Simulation summary

* brezinaite (Cr3S4) [C2/m, No. 12], (001) facet, 10.8 Å film: DFT-PBE average nearest-neighbour interatomic distance 2.273 angstrom, extent of the slab's atomic coordinates along the surface normal 9.734 angstrom, closest atom–atom distance 2.166 angstrom
* (010) ordered In0.5Ga0.5P0.5As0.5 surface [Cm, No. 8], 4.1 Å film: DFT-PBE average nearest-neighbour interatomic distance 2.400 angstrom, extent of the slab's atomic coordinates along the surface normal 3.315 angstrom, closest atom–atom distance 2.316 angstrom
* ThHg2, (11-20) film, about 7 Å thick, with Cd for the outermost Hg: DFT-PBEsol average nearest-neighbour interatomic distance 3.007 angstrom, thickness between the outermost atoms 5.260 angstrom, nearest-neighbour distance from a substitution site to the rest of the slab 2.932 angstrom
* VMn2SbTe5 [P3m1, No. 156], nanosheet, 1 layer: PBE+D3(BJ) average nearest-neighbour interatomic distance 2.821 angstrom, thickness between the outermost atoms 13.54 angstrom, length of lattice vector a 4.014 angstrom
* (010) ordered Ga0.4Al0.6P0.8As0.2 surface [Cm, No. 8], 5.8 Å film: DFT-PBEsol average nearest-neighbour interatomic distance 2.351 angstrom, extent of the slab's atomic coordinates along the surface normal 4.487 angstrom, closest atom–atom distance 2.319 angstrom
* CuGaPCl [R3m], (11-20) surface, 3.9 Å film: DFT-PBE average nearest-neighbour interatomic distance 2.213 angstrom, extent of the slab's atomic coordinates along the surface normal 2.598 angstrom, closest atom–atom distance 2.183 angstrom
* (100) beta-tungsten diphosphide surface, 9.5 Å film: DFT-PBEsol average nearest-neighbour interatomic distance 2.269 angstrom, extent of the slab's atomic coordinates along the surface normal 8.133 angstrom, closest atom–atom distance 2.166 angstrom
* FeS [P4/nmm], sheet, 1 layer: PBE+D3(BJ) average nearest-neighbour interatomic distance 2.163 angstrom, thickness between the outermost atoms 2.453 angstrom, length of lattice vector a 3.563 angstrom
* (11-20) NiCoRu surface [P3m1, No. 156], 3.9 Å film: DFT-PBE average nearest-neighbour interatomic distance 2.385 angstrom, extent of the slab's atomic coordinates along the surface normal 2.433 angstrom, closest atom–atom distance 2.272 angstrom
* (110) MgNi surface [Pm-3m, No. 221], 12.8 Å film: DFT-PBEsol average nearest-neighbour interatomic distance 2.568 angstrom, extent of the slab's atomic coordinates along the surface normal 11.18 angstrom, closest atom–atom distance 2.492 angstrom
* CaFe2PAs [I4mm], (100) surface, 3.9 Å film: DFT-PBE (remark: doubtful) average nearest-neighbour interatomic distance 2.290 angstrom, extent of the slab's atomic coordinates along the surface normal 3.633 angstrom, closest atom–atom distance 2.156 angstrom
* (010) Al6As4SbP surface [Cm, No. 8], 12.3 Å film: DFT-PBE average nearest-neighbour interatomic distance 2.452 angstrom, extent of the slab's atomic coordinates along the surface normal 10.77 angstrom, closest atom–atom distance 2.391 angstrom
* Bi3SbSeTe5 [Cm, No. 8], nanosheet, 2 layers: PBE+D3(BJ) average nearest-neighbour interatomic distance 3.001 angstrom, thickness between the outermost atoms 17.71 angstrom, mean spacing of neighbouring layers 10.10 angstrom
* NiFe [R-3m], (10-11) surface, 4.3 Å film: DFT-PBEsol average nearest-neighbour interatomic distance 2.385 angstrom, extent of the slab's atomic coordinates along the surface normal 3.367 angstrom, closest atom–atom distance 2.383 angstrom
* (11-20) NiTiSi4 surface [R-3m, No. 166], 7.3 Å film: DFT-PBEsol average nearest-neighbour interatomic distance 2.322 angstrom, extent of the slab's atomic coordinates along the surface normal 5.497 angstrom, closest atom–atom distance 2.259 angstrom
* (010) NbTa5C6 surface [C2/m, No. 12], 14.3 Å film: DFT-PBE average nearest-neighbour interatomic distance 2.187 angstrom, extent of the slab's atomic coordinates along the surface normal 12.70 angstrom, closest atom–atom distance 2.096 angstrom
* epsilon-Ti2N [P42/mnm], (001) surface, 6.1 Å film: DFT-PBE average nearest-neighbour interatomic distance 1.981 angstrom, extent of the slab's atomic coordinates along the surface normal 4.517 angstrom, closest atom–atom distance 1.893 angstrom
* (100) FeTl2GeTe4 surface [I-42m, No. 121], 12.3 Å film: DFT-PBEsol average nearest-neighbour interatomic distance 2.789 angstrom, extent of the slab's atomic coordinates along the surface normal 11.00 angstrom, closest atom–atom distance 2.546 angstrom
* (110) ordered InP0.5As0.5 surface [I-42d, No. 122], 12.9 Å film: DFT-PBE average nearest-neighbour interatomic distance 2.590 angstrom, extent of the slab's atomic coordinates along the surface normal 11.32 angstrom, closest atom–atom distance 2.543 angstrom
* Bi2Mg2Ca, (11-20)-oriented film, about 10 Å thick, with As for the outermost Bi: DFT-PBE average nearest-neighbour interatomic distance 2.783 angstrom, thickness between the outermost atoms 6.861 angstrom, nearest-neighbour distance from a substitution site to the rest of the slab 2.631 angstrom
* Fe2AsI [P4mm, No. 99], nanosheet, 2 layers: rev-vdW-DF2 average nearest-neighbour interatomic distance 2.486 angstrom, thickness between the outermost atoms 9.811 angstrom, mean spacing of neighbouring layers 6.168 angstrom
* (001) Sc2AlN3 surface [I4/mmm, No. 139], 6.5 Å film: DFT-r2SCAN average nearest-neighbour interatomic distance 2.047 angstrom, extent of the slab's atomic coordinates along the surface normal 4.140 angstrom, closest atom–atom distance 2.023 angstrom
* (10-10) dimagnesium stannide surface [P-62m, No. 189], 4.9 Å film: DFT (LDA) average nearest-neighbour interatomic distance 2.967 angstrom, extent of the slab's atomic coordinates along the surface normal 3.142 angstrom, closest atom–atom distance 2.939 angstrom
* ordered W0.5Mo0.5STe [Pm, No. 6], nanosheet, 2 layers: PBE+D3(BJ) average nearest-neighbour interatomic distance 2.529 angstrom, thickness between the outermost atoms 9.930 angstrom, mean spacing of neighbouring layers 6.466 angstrom
* PbSnSe2 [R-3m], (11-20) surface, 4.3 Å film: DFT-PBE average nearest-neighbour interatomic distance 2.790 angstrom, extent of the slab's atomic coordinates along the surface normal 2.018 angstrom, closest atom–atom distance 2.764 angstrom
* gallium monophosphide, (110)-oriented film, about 8 Å thick, with Sb for the outermost P: DFT-PBEsol average nearest-neighbour interatomic distance 2.380 angstrom, thickness between the outermost atoms 7.016 angstrom, nearest-neighbour distance from a substitution site to the rest of the slab 2.548 angstrom
* (010) Al3AsSb2 surface [Imm2, No. 44], 6.3 Å film: DFT (LDA) average nearest-neighbour interatomic distance 2.531 angstrom, extent of the slab's atomic coordinates along the surface normal 4.739 angstrom, closest atom–atom distance 2.464 angstrom
* (100) MoTa5C6 surface [C2/m, No. 12], 4.7 Å film: DFT-PBEsol average nearest-neighbour interatomic distance 2.154 angstrom, extent of the slab's atomic coordinates along the surface normal 3.158 angstrom, closest atom–atom distance 2.099 angstrom
* (11-20) h-magnesium monoxide surface, 7.0 Å film: DFT-PBE average nearest-neighbour interatomic distance 1.994 angstrom, extent of the slab's atomic coordinates along the surface normal 5.283 angstrom, closest atom–atom distance 1.981 angstrom
* V2CN [P4/mmm], (110) surface, 4.1 Å film: DFT-PBE average nearest-neighbour interatomic distance 1.989 angstrom, extent of the slab's atomic coordinates along the surface normal 2.179 angstrom, closest atom–atom distance 1.954 angstrom
* (100) ordered Ga0.8Al0.2As0.8Sb0.2 surface [Imm2, No. 44], 4.1 Å film: DFT-PBE average nearest-neighbour interatomic distance 2.451 angstrom, extent of the slab's atomic coordinates along the surface normal 3.022 angstrom, closest atom–atom distance 2.422 angstrom
* chromium(IV) oxide, (001)-oriented film, about 7 Å thick, with S for the outermost O: DFT-PBEsol average nearest-neighbour interatomic distance 1.876 angstrom, thickness between the outermost atoms 7.410 angstrom, nearest-neighbour distance from a substitution site to the rest of the slab 2.046 angstrom